First-principles data

Crystal; Space group; Case; Theory; Remark; Result
amorphous multicomponent oxide with In, Ga and Zn cations in a mole ratio of 2:1:1; -; hydroxyl's H at interstitial H (charge +1); DFT (r2SCAN); "such values missed their lab check, which had only other elements; a learned potential made the glass; some sites aren't minima in HSE06; some sites include a lasting rearrangement of the glass"; ²H nuclear quadrupole coupling constant C_Q for H on O coordinated to 1 In and 2 Zn (mean absolute value, 3 sites) 0.218 MHz
SiMe3Cl adsorbed on bare Ge(111), with adatoms and rest atoms (2×2); -; coverage 0.60 per nm², intact; r2SCAN+rVV10; this method missed its lab check; adsorption energy E_ads (negative = exothermic) -0.45 eV
Si0.5Ge0.5(100), with OH on each dimer's Si and H on its Ge, on alternate sides of the row; -; "surface Ge atom (bonded to H and 2 Ge, and to F of the adsorbate; 1.4 Å below the adsorbate-free surface's top heavy atom) beside reacted XeF2 (split into Xe (with no bond to the surface), F (on Ge) and F (on Si)), coverage 0.82 per nm²"; r2SCAN ΔSCF on r2SCAN+rVV10 geometries; "its lab check passed, but had no case like this; one random arrangement of the alloy; a 3p hole stands in for the 3d one; other products may be lower"; "binding energy Eb of the germanium 3d5/2 level with respect to the vacuum level of the surface without adsorbates (calibrated to one measured line) 34.47 eV; Ge 3d5/2 chemical shift referenced to the substrate's own Ge 3d5/2 line 1.15 eV; initial-state contribution to the Ge 3d5/2 core-level shift relative to the substrate peak 0.65 eV; final-state component of the Ge 3d5/2 CLS (referenced to the substrate line) 0.50 eV"
transfer of one hydrogen atom from NH₃* to the surface, leaving NH₂*, on Rh(111) initially covered with 1.9 EtCp groups/nm²; -; periodic surface cell of 1.57 square nanometres; r2SCAN+rVV10//rev-vdW-DF2; "the same calculation in rev-vdW-DF2 missed its lab check on clean surfaces' barriers; the slab's lower magnetic state isn't used"; "forward activation barrier from the adsorbed reactant 1.18 eV; reverse barrier height, Eb,rev, from products at infinite separation on the surface 1.25 eV; transition-state energy referenced to the vapor-phase reactant 0.35 eV"
Al₂SiO₅/GaN(0001) interface with a nearby nitrogen vacancy; -; 1.5 Å inside GaN from its Ga-polar (0001) interface with Al₂SiO₅ (interface 1), bonded to 4 Ga; HISS; "one site in one model; a charge may be bound only by the small cell; the same calculation in HSE06 missed its lab check"; "U_eff = E(q+1) + E(q−1) − 2E(q) at q = -1 1.79 eV; U_eff = E(q+1) + E(q−1) − 2E(q) at q = -2 -0.23 eV"
P-doped silica glass (PSG, atomic P/Si = 1/8, Si₃₂P₄O₇₄ supercell); -; reaction P-O + HBr → P-Br + H-O of one molecule with one P-O bond, before the molecule arrives, at one 1.6 Å bond selected for its low-energy transition state, attacked P coordinated to 4 O, leaving O to 2 P at 133° to that bond; r2SCAN+rVV10; the glass is a bond-switching model; "partial charge of the attacked phosphorus from Bader analysis 3.76 e; partial charge (Bader) on the leaving O -1.57 e"
near-interface Si dangling bond (two O and one Ge back-bonds) at SiO₂/Ge(001); -; 1.1 Å into the amorphous SiO2 from interface 2, total charge 0, reaction: Si• + HCl → Si-Cl + H; hybrid DFT (HSE06); "one path at one site in one model; not checked against measurements"; "energy of the initial state with respect to the neutral dangling bond plus free HCl 0.69 eV; energy at the top of the minimum-energy path relative to the unreacted neutral dangling bond and isolated HCl 0.96 eV; reaction energy from isolated reactants to isolated products 0.28 eV"
gaseous Ta(O)Me; -; name: methyloxotantalum; CCSD(T)//ωB97X-D3(BJ); "not checked against measurements; lacks much of the ion's spin-orbit lowering"; electron affinity E(optimized neutral) − E(optimized anion) 1.34 eV
Si; -; Te_{Si}-Te_{Si}, charge +1, spin 1/2, about C3v symmetry, nucleus: Si with 3 Si at 2.33 to 2.34 Å and 1 Te at 2.57 Å, with the most spin, mean of 3 alike; r2SCAN on HSE06 geometries; "probably depends on the cell's size; the isotropic part lacks core polarization"; "isotropic hyperfine interaction with the ²⁹Si nucleus -17.8 MHz; axial component b of the ²⁹Si hyperfine tensor (A∥ = a + 2b) -9.78 MHz"
hexagonal AlN; P6₃mc, #186; cleavage through a sheet of Se on N sites in the (10-10) plane, WZ phase, Se coverage of the plane 1.62 nm⁻² = 1 per 4 primitive surface cells, cell charge q = 0, interlayer distance at the cut 1.79 Å, both surfaces Al–N terminated; DFT (r2SCAN); not checked against measurements; "change in rigid work of separation per Se atom relative to the pure crystal -4.01 eV; maximum traction under rigid separation 39.7 GPa; peak traction change Δσ_max/σ_max,0 relative to the pure crystal -11.0 %"
gas-phase ligand exchange Ru(acac)2(CO)2 + Al(CH3)2Cl → Ru(acac)Cl(CO)2 + Al(acac)(CH3)2; -; acac: acetylacetonate; ωB97X-D3(BJ); -; "r_Ru–Cl (new bond in product 1) 2.31 Å; Ru-Cl Mayer BO (bond formed, product 1) 1.01; q_Hirshfeld(Ru) in product 1 0.46 e; length of the newly formed Al–O bond in the second product 1.85 Å; Mayer's bond order for the new aluminum-oxygen bond in the second-listed product 1.34; Hirshfeld atomic charge of Al in the second reaction product 0.50 e"
cubic Y2O3; Ia-3; Ni on Y's site, on the Y site with 6 O neighbours at a mean 2.28 Å, net spin 2 μB at charge -1 and 1 μB at charge -2, in a metastable form at charge -1; DD-r2SCAN; "one vibration describes it poorly; from an extrapolated curve; such values missed their lab check"; HR factor, q = -2, starting at the q = -1 geometry 85
cubic BN; -; B vacancy adjacent to B-site Zn, lowest-energy state along the hop path; DFT (PBEsol); "the pair may not be bound; not checked against measurements"; "defect relaxation volume in charge state -4 at EF = E_VBM 13.9 Å^3; Ω_rel for q = -4 with EF at the conduction-band minimum 12.2 Å^3"
wet-chemical oxidation of SiGe by aqueous H₂O₂ as modeled at the Si-Si bond of the SiF₃-Si(SiH₃)₂GeH₃ cluster; -; 3 more waters included explicitly, 1 mol dm⁻³ etchant, oxidation proceeds stepwise; ωB97M-V/C-PCM//B3LYP-D4; this method missed its lab check; "overall free-energy barrier ΔG‡ (25 °C, largest climb from the reactants or any earlier minimum) 69.1 kJ mol⁻¹; log10 k (Eyring, per bond, k in s⁻¹, 25 °C, 1 M etchant) 0.7"
reaction W(Cp)* + O* → W(cyclo[CCHCHCHCH])* + OH* on W(110); -; -; harmonic transition-state theory on RPBE//rev-vdW-DF2; an adsorbate's ring lies on the surface, and has nearly left its metal; log10 of the reverse rate constant in s⁻¹ at 300 °C, per site at unit coverages 12.2
amorphous In-Zn-O with In:Zn = 5:1; -; "In atom (bonded to 5 O; 2.86 Å from the defect) at an O vacancy (charge +2; the missing O was bonded to 2 In and 1 Zn; nearest metals Zn at 2.3 Å, In at 2.5 Å, In at 2.9 Å, Zn at 3.2 Å and In at 3.2 Å)"; LAK on r2SCAN geometries; "such values missed their lab check, which had only other elements; a learned potential made the glass"; quadrupole coupling constant C_Q of ¹¹⁵In 340 MHz
cubic CHf; Fm3̄m, #225; Li diffusion by exchange with a vacancy, on the Hf sublattice, in a pair with one Hf vacancy; PBEsol on r2SCAN geometries; not checked against measurements; Eb(solute–vacancy), with Eb > 0 for attraction 3.08 eV
perovskite-type CaTiO₃/CaHfO₃ superlattice with (001) interfaces; -; m = 1, n = 1 alternating cation planes, zero-stress cell, space group P21, pseudocubic axes with a ≤ b, one domain, 0 K, fixed strain; DFT-LDA; "the same calculation in r2SCAN+rVV10 missed its lab check; the cell is polar, so this may be a frozen ferroelectric's response; r2SCAN+rVV10 overestimates undoped CaTiO3's permittivity"; "mean out-of-plane relative permittivity over a field sweep of ±1 MV cm⁻¹ 39.8; polarization change ΔP⊥ under 1 MV/cm applied normal to the layers 3.44 μC/cm2; dielectric energy density under a field of 1 MV/cm applied normal to the layers 1.71 J/cm³"
amorphous multicomponent oxide with In, Ga and Zn cations in a mole ratio of 3:1:1; -; "O atom (bonded to 2 In and 1 Zn; 2.70 Å from the defect) at an O vacancy holding two H (charge 0; as two H on metals; the missing O was bonded to 3 In and 1 Zn; nearest metals In at 2.1 Å, In at 2.1 Å, Zn at 2.3 Å, In at 2.5 Å and Zn at 2.9 Å)"; HSE06 on r2SCAN geometries; "such values missed their lab check; a learned potential made the glass"; ¹⁷O quadrupolar coupling constant C_Q 5.86 MHz
gas-phase reaction WCl5 + Si(NH2)(OSiH3)3 → W(NH2)Cl4 + SiCl(OSiH3)3; -; "second reactant: a molecular model of an amino group on oxide; surface modeled: silicon oxynitride"; ωB97M-V//ωB97X-D3(BJ); "not checked against measurements; strong spin-orbit coupling is left out"; reaction free energy ΔG at 400 °C and 1 bar -53.9 kJ mol⁻¹
bimolecular gas-phase exchange HfH(CH₃O)₃ + BH₃ → HfH₂(CH₃O)₂ + BH₂OCH₃; -; -; ωB97X-D3(BJ); -; "r_Hf–H (new bond in product 1) 1.87 Å; Hf-H Mayer BO (bond formed, product 1) 0.95; q_Hirshfeld(Hf) in product 1 0.74 e; length of the newly formed B–O bond in the second product 1.34 Å; Mayer's bond order for the new boron-oxygen bond in the second-listed product 1.38; Hirshfeld atomic charge of B in the second reaction product 0.19 e"
cubic Ir; Fm3̄m, #225; solute Co on the (111) surface, close-packed B step (triangular riser) of the non-reconstructed (332) vicinal face, 12.5 Å terrace width, Co line density 1 per 8.1 Å of step; DFT (PBEsol); the same calculation in r2SCAN+rVV10 missed its lab check; "step binding energy (most stable step site vs. most stable terrace site, positive if the step is favored) 0.34 eV; step energy change Δβ per unit length (Co moved from terrace to step) -42 meV/Å; base-10 logarithm of the occupation of the most favourable step site relative to the most favourable terrace site (dilute Boltzmann approximation, 25 °C) 5.8; base-10 logarithm of the occupation of the most favourable step site relative to the most favourable terrace site (dilute Boltzmann approximation, 200 °C) 3.6; base-10 logarithm of the occupation of the most favourable step site relative to the most favourable terrace site (dilute Boltzmann approximation, 400 °C) 2.5"
ordered Hf₀.₅Zr₀.₅O₂; Pc, #7; La_{Hf}-N_{O}, polar orthorhombic phase, Hf and Zr in alternate (001) planes, charge +1, spin 1/2, on the O site with 2 Hf and 2 Zr at a mean 2.19 Å, about C1 symmetry, nucleus: La with 7 O at 2.27 to 2.77 Å and 1 N at 2.64 Å, part of the defect, 2.64 Å from the atom with the most spin; hybrid DFT (HSE06); "this charge is never the stable one; the isotropic part lacks core polarization"; "eigenvalue of the ¹³⁹La hyperfine interaction tensor with the smallest absolute value -4.33 MHz; intermediate-magnitude principal value of the HFC tensor A(¹³⁹La) -9.35 MHz; largest-magnitude principal value of the HFC tensor A(¹³⁹La) -14.5 MHz"
SiH₂I₂(ads) → SiHI₂(ads) + H(ads) on Mo₃Si(110) (Si termination, Cl precoverage 8.9 nm⁻²); -; periodic surface cell of 1.35 square nanometres; harmonic transition-state theory on RPBE//rev-vdW-DF2; "it may split as it lands; the barrier may be too high, as the path starts above the reactants' lowest state; the surface itself rearranges; the layer rearranges into a higher form than its reference, and a lower one may exist; the reactant is unbound in this method, so this means little"; "200 °C forward rate constant, log10(k/s⁻¹) -28.9; 300 °C forward rate constant, log10(k/s⁻¹) -21.8; 400 °C forward rate constant, log10(k/s⁻¹) -16.8"